compound & space group & system & method & specific surface energy [J m-2] \\
\hline
LaAgCu & C2/m, No. 12 & (001)-oriented surface, film 11.5 angstroms in thickness & PET-OMAD-S (machine-learned potential) & 0.96 \\